DFT results

At the DFT-LDA level, dimanganese nitride (Mn2N) (P-31m, No. 162) shows a total magnetic moment per atom of 1.29 μB per atom. According to DFT (PBEsol), Ni2Rh5 (I4/mmm, No. 139) (at p = 4 GPa) has a lattice parameter a of 2.646 angstrom, a c of 24.93 angstrom, a ρ_calc of 12.02 g/cm^3, a ⟨dNN⟩ of 2.546 angstrom, a minimum first-shell distance around Rh of 2.529 angstrom and a maximum distance from Rh to its first-shell neighbors of 2.663 angstrom. Experimentally, AlSb (cubic, F-43m) has a density of 4.26 g/cm³ (298 K). At the r2SCAN meta-GGA level, aluminum antimonide (AlSb) (R-3m, No. 166) shows a lattice parameter a of 3.253 angstrom, a c of 14.79 angstrom, a ρ_calc of 5.470 g/cm^3, a ⟨dNN⟩ of 3.098 angstrom, a minimum first-shell distance around Al of 3.098 angstrom and a maximum distance from Al to its first-shell neighbors of 3.253 angstrom. At the r2SCAN+SOC level, Pd8SbP2 (C2/m) (-1.5% biaxial strain in the (100) plane) shows a DOS within ~0.4 eV of EF of 0.351 states/eV per atom. According to DFT-LDA, HgSnPb2Te4 (P2/m, No. 10) (remark: doubtful: it includes the strain energy of another functional's geometry) has a ΔEf of -0.22 eV atom⁻¹. At the SevenNet-0 (machine-learned potential) level, GeSi7C2 (R3m, No. 160) (remark: without LO-TO splitting) shows an ω_max(Γ) of 722 cm^-1. According to EAM (force field), Mo2W3Ta3 (Immm, No. 71) (uniaxial strain ∥ [001]: -1.2%) has a cell volume per atom of 16.4 Å3/atom. At the PET-OMat-S (machine-learned potential) level, SrLi2Se2 (C2/c) shows a cell volume per atom of 25.1 Å3/atom.